Calculated properties

Task: estimate the r²SCAN result for an O vacancy with 2 N in place of 2 O beside it near the interface of monoclinic HfO2(001) on amorphous SiO2 (0.7 Å into the monoclinic HfO2 from interface 1) (remark: one site in one model; a nearby site is lower; a lower state of another sort isn't counted; the same calculation in HSE06 missed its lab check).
Answer: (+2/0) charge transition level above the VBM of monoclinic HfO2 1.35 eV